Calculated properties

gamma-Mg₂GeO₄ by r²SCAN0 → net magnetization 0.00 μB per atom
Bi4GeSe4 [P-3m1] by r²SCAN+D4 → ΔEf -0.26 eV per atom
SrCuO2 [Cmcm] by r2SCAN → B0 101 GPa
Sr₆HfO₈ [Fm3̄m, No. 225] by HSE06 → calculated smallest valence-to-conduction band separation at the same k-point 5.12 eV